{"formula": "CoMnO3(OH)", "sg": "P21", "xc": "r2SCAN+rVV10", "V/N [Å^3/atom]": 7.7}